DFT results

| compound | space group | method | E_form [eV per atom] |
|---|---|---|---|
| Th3NbC4 | Pm-3m | r2SCAN+rVV10 | -0.2 |